| Crystal | Symmetry | Method | Result |
|---|---|---|---|
| ordered GaTiTa0.5Nb0.5O6 | Cmm2 | r2SCAN with the gap of HSE06, with independent particles | k_film(193 nm) 1.29; film refractive index at 193 nm 2.12 |
| MgCo2O4 (magnesium cobaltite) | P2/m | Boltzmann equation in r2SCAN | coherence fraction κC/(κP + κC) at 300 K from r2SCAN BTE calculations 0.73 %; highest-to-lowest directional ratio of lattice thermal conductivity κl at 300 K obtained by solving the BTE with r2SCAN force constants 3.80; κ_lat along the lowest-conductivity axis (T = 300 K, BTE, r²SCAN) 12.39 W/(m K); mean phonon Γ/ω at 300 K (r2SCAN BTE) 0.76 %; average lattice thermal conductivity at 300 K from the Boltzmann transport equation with r2SCAN 31.51 W/(m K) |